DFT results

r2SCAN on HSE06 geometries gives copper on the silicon site in 3C-silicon carbide (3C polytype, charge -1, spin 1, about C3v symmetry, nucleus: Cu with 4 C at 1.99 to 2.02 Å, part of the defect and with the most spin) (remark: not checked against measurements) a ⁶³Cu NQCC (eQV_zz/h) of 69.5 MHz.
LDA predicts that TiO2 rutile with mixed substitutional and interstitial B doping (3 Ti-site B and 1 B_i per 12 f.u.) (most stable ordering identified (P1), optimized at zero stress, undistorted rutile axes labeled so that a ≤ b) (remark: not checked against measurements; the rutile cell is partly reconstructed; the rutile cell can't hold a distortion that may lower it) has a lattice parameter along the a axis of 4.535 Å, a unit cell parameter b of 4.670 Å, a c-axis lattice constant of 2.826 Å, a formula unit volume V_fu of 29.93 Å3 and a maximum deviation of the cell angles from 90° of 0.5 degrees.
DD-r2SCAN gives oxygen on the arsenic site neighboring an arsenic vacancy in zinc-blende gallium arsenide [F-43m, no. 216] (spin-polarized, total moment 1 μB at charge state +1 and 0 μB at charge state 0, not the lowest-energy structure but a metastable one at charge state +1) (remark: one charge is never the lowest (negative U)) a (1+/0) CTL above the VBM of 0.39 eV and a (1+/0) CTL below the CBM of 0.95 eV.
r2SCAN+rVV10//rev-vdW-DF2 predicts that the reaction Ru(dmbd)(CO)3(g) + 2 HCHO(g) → Ru(s) + 3 C2H2(g) + 5 CO(g) + 4 H2(g) (dmbd: 2,3-dimethylbutadiene) (remark: this method missed its lab check, putting depositions too far uphill) has a reaction energy without zero-point or thermal corrections of 12.22 eV, a ΔG_rxn (200 °C, each gas at 1 bar) of 4.94 eV, a ΔG_rxn (300 °C, each gas at 1 bar) of 3.67 eV and a ΔG_rxn (400 °C, each gas at 1 bar) of 2.40 eV.
LAK on r2SCAN geometries gives an O atom (bonded to 3 Ga at 1.82 to 1.98 Å) (the lower in coupling of 2 such) in amorphous Ga2O3 (defect-free, quenched sample 5) (remark: such values missed their lab check; a learned potential made the glass) a ¹⁷O quadrupolar coupling constant C_Q of 4.30 MHz.
rev-vdW-DF2 on r2SCAN+rVV10 geometries predicts that the reaction Si-N + H2 → Si-H + H-N of one molecule with one Si-N bond in amorphous Hf2Si2O5N2 (mean over 3 typical bonds) (remark: barely checked against measurements; a learned potential made the glass; probably about 0.2 eV too low, to judge by coupled cluster on molecules; the search is unsure in glasses with a metal; many such bonds gave no path; at some sites the attacked bond doesn't fully break; at some sites a higher saddle may lie on the way) has a transition state energy E_TS (referenced to the free gas and pristine glass) of 2.58 eV and an activation energy relative to the molecule's lowest-energy state next to the bond of 2.42 eV.
PBEsol on r2SCAN geometries predicts that vanadium impurity atoms dissolved in molybdenum mononitride (MoN) [Pnma, no. 62] (element-rich limits at μ_i = μ_i(pure element) or where a vacancy formation energy reaches zero, other compounds neglected) (remark: not checked against measurements; the perfect host can distort, which makes this less sure; this route is in doubt) has an equilibrium interstitial diffusion activation energy Q in the Mo-rich limit, measured from its lowest-energy site of 9.10 eV and an equilibrium interstitial diffusion activation energy Q in the N-rich limit, measured from its lowest-energy site of 10.17 eV.
r2SCAN+rVV10 gives the reaction Zn-O-H* + Ti(OMe)4 → Zn-O-Ti(OMe)3* + MeOH (next cycle's ligand exchange; following O-H* + ZnMe2 → O-ZnMe* + CH4 and then O-ZnMe* + H2O → O-Zn(OH)* + CH4; the grafted Zn is bonded to one O and one OH of the surface) on (101)-oriented alpha-cristobalite SiO2 with a silanol number of 4.9 OH/nm2 (all single silanols) (simulation box cross-sectional area: 1.63 nm2) (remark: this method missed its lab check on barriers) a forward barrier from the adsorbed state of 0.81 eV, a barrier height measured from the separated reactants of -1.02 eV, a ΔE‡_rev (adsorbed products → TS) of 0.47 eV and a maximum rise in energy from any state to a later one on the full reaction and desorption profile of 1.24 eV.
r2SCAN+rVV10 on rescaled PBEsol geometries gives the close-packed A-type step (square microfacet) on the Ti-terminated (111) surface of titanium nitride (TiN) [Fm-3m, no. 225] (one-layer step without reconstruction, taken from a (335) vicinal with 9.5 Å terraces, most stable PBEsol edge at the centre of the chemical potential window, lowest coordination at N (CN 3), 1.3 more N per period along the step than bulk and terraces account for) (remark: this method missed its lab check; a single point with large forces left, so relaxing it would change the energy; run without spin, though a magnetic state lies lower; the unreconstructed terrace may be unstable against steps) a step formation energy per period at chemical potentials midway between the elemental limits of -995 meV, a formation energy per unit length of step edge (chemical potentials centered between the pure-element bounds) of -332.3 meV/Å, a step energy per repeat unit under Ti-rich conditions (Δμ_Ti = 0 relative to elemental Ti) of 1733 meV and a step energy per repeat unit under N-rich conditions (Δμ_N = 0 relative to elemental N) of -3722 meV.
r2SCAN-D4/SMD//B3LYP-D4 with no outer waters gives the aqueous conversion of [Ba(C6H5O7)(H2O)5]⁻ (distorted dodecahedral, singlet, ligand bound by 1 alcohol OH and 2 carboxyl O, protonated at coordinated alcohol O) to [Ba(C6H5O7)(H2O)6]⁻ (capped square antiprismatic, singlet, ligand bound by 3 carboxyl O, protonated at alcohol O) (balanced by liquid water; ligand, in any protonation state: citrate) (remark: not checked against measurements) a standard Gibbs energy change at 25 °C of 27.4 kJ mol⁻¹.
HSE06 on r2SCAN geometries predicts that an O atom (bonded to 3 In; 2.64 Å from the defect) at interstitial H (charge -1; as H on metal; nearest metals Zn at 1.7 Å, In at 1.8 Å, Zn at 2.8 Å, Ga at 3.1 Å and In at 3.2 Å) in amorphous In-Ga-Zn oxide (In:Ga:Zn = 3:1:1) (remark: such values missed their lab check; a learned potential made the glass; usually not the lowest form at this charge) has a ¹⁷O quadrupolar coupling constant C_Q of 5.91 MHz.
PBEsol ΔSCF on HSE06 geometries gives an O atom (bonded to 4 Ga at 1.97 to 2.19 Å; 0.2 Å from the defect's centre; 1.4 Å into the GaN from the interface at the Ga face (0001) of GaN) at an N vacancy (charge 0; spin moment 1 μB; 1.3 Å into the GaN from the interface at the Ga face (0001) of GaN) in a stack of SiO2 on the polar planes of GaN (remark: atoms' shifts narrowly missed their lab check; one small model of the interface; atoms move off their sites) an initial-state component of the O 1s CLS vs. the same atom in the defect-free cell of 2.44 eV and a final-state term of ΔE_B(O 1s) relative to the same atom in the defect-free model of -1.21 eV.
PBEsol predicts that In+Y co-substituted AlN in the zinc blende structure (cation site fractions: In 8.33%, Y 8.33%) (zero pressure, one Al40In4Y4N48 SQS) (remark: not checked against measurements) has a cell parameter a of 4.494 Å.
optB88-vdW//rev-vdW-DF2 predicts that the Langmuir–Hinshelwood step H2* + I* → HI* + H* on the (321) surface of Mo precovered with 6.3 I per nm² (slab area 1.11 × 10⁻¹⁴ cm² per cell) (remark: the same calculation in rev-vdW-DF2 missed its lab check on clean surfaces' barriers; an adsorbed state may be short-lived; only an estimate, as no saddle converged) has an E_act vs. separately adsorbed reactants of 1.70 eV and an activation barrier for the back reaction starting from separately adsorbed products of 0.92 eV.
ωB97M-V/SMD//B3LYP-D4 with no outer waters predicts that the aqueous half-reaction [SbF4(OH)2]⁻ + 2 H⁺ + 2 e⁻ ⇌ [SbF4(H2O)]⁻ + H2O (remark: this method missed its lab check; the method's mean absolute error on like measurements is 0.49 V) has a standard reduction potential vs. SHE of 0.48 V.
DD-PBE0 gives substitutional Cl at the O site in low-density amorphous InGaZnO4 (ρ = 5.53 g/cm³) (parent site O, CN = 3: Ga (1.86 Å), Zn (1.96 Å), In (2.11 Å)) (remark: a learned potential made the glass; not checked against measurements; one site in one model) a Fermi level, counted upwards from the conduction band minimum, at which the ion takes two electrons and parts into a neutral O vacancy and a distant ion (charge +1) of 0.18 eV.